DFT results

Q: What does DFT-PBE give for ordered PdGe0.25Si0.75 (space group Pm)?
A: The heat of formation is -0.51 eV atom⁻¹.

Task: estimate the DFT-PBE result for MnFe2CoNi8 (space group P4/mmm) (-1.5% uniaxial strain along [001]).
Answer: theoretical bandgap 0.00 eV